Computed values

ZrPtCuSi2 (#119)
functional: r²SCAN
real part of the dielectric constant at a wavelength of 633 nm: 9.5
imaginary dielectric function ε2(633 nm): 22

C2H8I3NSn (#33)
functional: r²SCAN+rVV10
formation energy from the elements: -0.34 eV per atom

Li4Zn2GeSi (#187)
functional: r²SCAN
volume per atom: 15.9 Å³ per atom

TaCu (P4/nmm)
functional: r²SCAN
smallest copper–copper separation d_min: 2.48 Å
nearest-neighbour Ta–Cu distance: 2.74 Å

BaY2CrN4 (#63)
functional: r²SCAN
maximum integrated spin magnetization within an atomic sphere: 1.40 μB

Sc2GaS4 (#227)
functional: r²SCAN
interband ε2 at 3 eV: 1.6
interband ε2 at 5 eV: 6.9

Ni2Sb3Te (#6)
functional: r²SCAN
rigidity modulus: 45.6 GPa
Young's modulus E: 117 GPa
Poisson coefficient: 0.29
density ρ: 7.83 g cm⁻³
bulk modulus: 91.5 GPa
A^U: 0.55

YNi3Zn9 (#12)
functional: r²SCAN
volume per atom: 14.0 Å³ per atom

K4InNp3Se8 (R-3m)
functional: r²SCAN+rVV10
average Bader volume per K atom: 21.5 Å³
average Bader volume per In atom: 18.3 Å³
average Bader volume per Np atom: 22.2 Å³
average Bader volume per Se atom: 37.9 Å³

hcp Tb (P63/mmc)
functional: r²SCAN
11 component of the elastic stiffness tensor in Voigt notation: 78.9 GPa
12 component of the elastic stiffness tensor in Voigt notation: 25.2 GPa
13 component of the elastic stiffness tensor in Voigt notation: 20.1 GPa
33 component of the elastic stiffness tensor in Voigt notation: 77.6 GPa
44 component of the elastic stiffness tensor in Voigt notation: 24.8 GPa
expt.: C11 = 69.24 GPa (α, close-packed hexagonal, single crystal, 300 K), C12 = 25 GPa (single crystal), C13 = 21.8 GPa (hexagonal, single crystal, 298 K), C33 = 74.39 GPa (α, close-packed hexagonal, single crystal, 300 K), C44 = 21.8 GPa (hexagonal, single crystal, 298 K)

C14H13CoNO7 (P-1)
functional: HSE06
computed direct gap Eg^dir: 3.14 eV

Na2V3O5(PO4)2 (Pccn)
functional: r²SCAN+U
average Bader volume per Na atom: 8.8 Å³
average Bader volume per V atom: 7.1 Å³
average Bader volume per P atom: 2.7 Å³
average Bader volume per O atom: 16.0 Å³

AgIn4Sn (Fddd)
functional: r²SCAN
Vzz at the Sn nucleus: -4.38 ×10²¹ V/m²
electric field gradient asymmetry η at the tin nucleus: 0.49

SrGe2 (strontium digermanide) (#166)
functional: r²SCAN
computed bandgap energy: 0.00 eV

Cu4Au3Al4 (I4/mmm)
functional: r²SCAN
volume per atom: 14.1 Å³ per atom

Cs3Ag2I7 (#139)
functional: HSE06
computed bandgap energy: 0.00 eV